Calculated properties

PBEsol gives GdGaAl2O6 (Cm) (on the lattice of InGaAl2O6) an average nearest-neighbor distance of 1.850 angstrom and an avg. NN distance at the Gd site (4 neighbors) of 2.056 angstrom.

PBE predicts that BiRuO3 (R3m) (on the lattice of BiFeO3) has an average nearest-neighbor distance of 2.056 angstrom and an avg. NN distance at the Ru site (6 neighbors) of 2.041 angstrom.